Computed values

Ti₃BC₃ (space group No. 123) was studied in PET-OMAD-S (machine-learned potential) (remark: without LO-TO splitting), where its highest optical phonon frequency at Γ equals 1345 cm^-1.